First-principles data

ZnNbTi$_2$ in P4/mmm by mBEEF → mean density of states in a window of roughly ±0.4 eV centred on E$_F$ 0.996 states/eV per atom
RhScSi$_3$ (1 0 0) surface in Cmmm, film 5.9 angstroms in thickness by HSE12s → theoretical bandgap 0.0 eV
Ir$_3$Fe$_{13}$ in P4/mmm by PET-OMat-S (machine-learned potential) → Hill-averaged shear modulus G$_H$ 86.88 GPa, E$_{VRH}$ 221.2 GPa, elastic constant C$_{11}$ 237.0 GPa, elastic constant C$_{12}$ 125.6 GPa, elastic constant C$_{13}$ 123.6 GPa, elastic constant C$_{33}$ 243.7 GPa
V$_2$DyK$_3$O$_8$ in P-3m1, substitutional P impurity at the O site (2-fold site), 12.5% P-doped by DFT (PBEsol) (remark: not the ground state) → total magnetic moment per cell 6 μ_B, maximum site-projected spin moment 4.918 μ_B
SnZn$_2$Se$_4$ in P-42m, neutral Zn monovacancy, 28-atom host supercell by DFT (r2SCAN) → total magnetic moment per cell 2 μ_B, maximum site-projected spin moment 0.318 μ_B
Ge$_3$C in R-3m by DFT-LDA → mean density of states in a window of roughly ±0.2 eV centred on E$_F$ 0.087 states/eV per atom
WMo9 in P4/mmm by DFT (r2SCAN) → a-axis lattice constant 3.149 Å, c 15.79 Å, D$_{calc}$ 11.11 g cm⁻³, mean NN distance 2.729 Å, shortest interatomic distance 2.728 Å
CoSc$_2$As (1 1 0) surface in Amm2, film 7.8 angstroms in thickness by PET-OMat-S (machine-learned potential) → γ$_{surf}$ 1.1 J/m2
CoIr$_3$ (11-20) surface in R-3m, film 6.7 angstroms in thickness by hybrid DFT (HSE06) → net magnetic moment μ 0.7 μ_B/atom
Bi$_4$Ca$_4$O$_8$IBr$_3$ in Cm by DFT (r2SCAN) (remark: doubtful: it includes the strain energy of another functional's geometry) → enthalpy of mixing ΔH$_{mix}$ from the Cmcm end members CaBiO$_2$I and CaBiO$_2$Br 3.191 meV/atom
In$_5$Ag$_4$ in C2/m, substitutional Ga impurity at the In site (10-fold site), site fraction 1/15 by hybrid DFT (HSE06) (remark: doubtful: it includes the strain energy of another functional's geometry) → substitution energy 0.0 eV
AlCuPt$_2$ (1 0 0) surface in I4/mmm, film 6.0 angstroms in thickness by hybrid DFT (HSE06) (remark: doubtful: it includes the strain energy of another functional's geometry) → γ$_{surf}$ 1.9 J/m2
Hf5C4N in I4/m, (100) surface, 10.9 Å film by HSE03 → theoretical bandgap 0.0 eV
CoIr$_2$, (110) film, approx. thickness: 9 Å, orientation: {100} (parent cubic basis) by DFT (r2SCAN) (remark: doubtful) → work function 5.2 eV
Zn$_2$SrCs$_2$Se$_4$ in C2/m by DFT (PBEsol) → average volume per atom 30 A^3/atom
LiKBr$_2$ in Cmcm, neutral Li monovacancy, 32-atom host supercell by DFT (PBEsol) → average displacement of first-nearest-neighbor atoms away from the defect site 0.054 Å, largest atomic shift in the host crystal 0.284 Å